When SiGe (space group F-43m) doped with 7.3×10²⁰ cm⁻³ O occupying 3.12% of the Si sublattice (ordered alloy, periodic array of neutral dopants, at the undoped r2SCAN lattice, second-lowest competing form, site symmetry -43m) is calculated with DFT-r2SCAN (remark: not checked against measurements), the energy relative to the preferred form with site symmetry 3m is 0.10 eV, the mean nearest-neighbor distance of O is 2.224 Å and the displacement of O from the lattice site is 0.00 Å.
When SiGe (F-43m) with O on 1.56% of the Si sites (3.7×10²⁰ cm⁻³) (ordered alloy, periodic array of neutral dopants, at the undoped r2SCAN lattice, second-lowest competing form, site symmetry -43m) is calculated with DFT-r2SCAN (remark: not checked against measurements), the energy relative to the preferred form with site symmetry 3m is 0.11 eV, the mean nearest-neighbor distance of O is 2.222 Å and the displacement of O from the lattice site is 0.00 Å.
We ran DFT-r2SCAN on Fd-3m diamond containing 2.8×10²¹ cm⁻³ of substitutional Te (1.56% of all C sites) (periodic array of neutral dopants, at the undoped r2SCAN lattice, second-lowest competing form, site symmetry -43m) (remark: not checked against measurements) and found that its energy relative to the preferred form with site symmetry 3m is 0.28 eV, its mean nearest-neighbor distance of Te is 1.912 Å, its displacement of Te from the lattice site is 0.00 Å and its magnetic moment per dopant is 0.94 μB.